Compound; Symmetry; System; Method; Calculated electronic band gap [eV]
La3FeGaS7; P63, no. 173; no spin; HSE12s; 3.33
In3AlSb4; Amm2; -; SCAN0; 1.35